Computed values

Y3AuSe2 (Immm), Au-197 Moessbauer spectrometry | r²SCAN+rVV10 | quadrupole splitting (Au): 2.89 mm/s | field gradient Vzz (Au): 25.8 ×10²¹ V/m² | field gradient's asymmetry (Au): 0.58
BaSr3Ir (Pmn21), 193Ir Mössbauer spectrum | r²SCAN+rVV10 | quadrupole splitting (Ir): 1.81 mm/s | field gradient Vzz (Ir): 11.6 ×10²¹ V/m² | field gradient's asymmetry (Ir): 0.27
IrGaGe2 (Cmcm), 193Ir Mössbauer spectrum | r2SCAN | quadrupole splitting (Ir): 0.70 mm/s | field gradient Vzz (Ir): 4.51 ×10²¹ V/m² | field gradient's asymmetry (Ir): 0.23
TaV2AuN (P4/mmm), Au-197 Moessbauer spectrometry | r2SCAN | quadrupole splitting (Au): 1.07 mm/s | field gradient Vzz (Au): 9.84 ×10²¹ V/m² | field gradient's asymmetry (Au): 0.41
IrZn15 (P-6m2), Ir-193 Moessbauer spectrometry | r2SCAN | quadrupole splitting (Ir): -0.42 mm/s | field gradient Vzz (Ir): -2.74 ×10²¹ V/m² | field gradient's asymmetry (Ir): 0.00
AuICl4 (C2/c), Au-197 Moessbauer spectrometry | r²SCAN+rVV10 | quadrupole splitting (Au): -0.40 mm/s | field gradient Vzz (Au): -3.72 ×10²¹ V/m² | field gradient's asymmetry (Au): 0.16
Sr2Pd3AuSb4 (P-4m2), 197Au Mössbauer spectrum | r2SCAN | quadrupole splitting (Au): -0.37 mm/s | field gradient Vzz (Au): -3.45 ×10²¹ V/m² | field gradient's asymmetry (Au): 0.00
BaMgAu2Sn (I-4m2), Au-197 Moessbauer spectrometry | r2SCAN | quadrupole splitting (Au): 2.74 mm/s | field gradient Vzz (Au): 25.7 ×10²¹ V/m² | field gradient's asymmetry (Au): 0.10
Ta5Nb4Au2 (P-1), 197Au Mössbauer spectrum | r2SCAN | quadrupole splitting (Au): 0.87 mm/s | field gradient Vzz (Au): 7.98 ×10²¹ V/m² | field gradient's asymmetry (Au): 0.37
Bi6IrO12 (R-3), 193Ir Mössbauer spectrum | r2SCAN | quadrupole splitting (Ir): 0.69 mm/s | field gradient Vzz (Ir): 4.50 ×10²¹ V/m² | field gradient's asymmetry (Ir): 0.00